Calculated properties

3C-SiC, substitutional cadmium on the carbon site, q = +4 by PBEsol (remark: from a small supercell, whose images affect the defect strongly) => isotropic on-site force constant of Cd 9.9 eV/Å²